compound; symmetry; theory; electric field gradient V_zz at Ta [×10²¹ V/m²]; tantalum electric field gradient (EFG) asymmetry parameter; Ta quadrupolar coupling constant C_Q (absolute value) [MHz]; highest zero-field quadrupole resonance frequency of the Ta nuclei [MHz]; electric field gradient V_zz at Mo [×10²¹ V/m²]; molybdenum electric field gradient (EFG) asymmetry parameter
Ti-Ta-Mo compound Ti₄TaMo; C2/m, no. 12; r2SCAN; 11.8; 0.33; 906; 192; 6.15; 0.65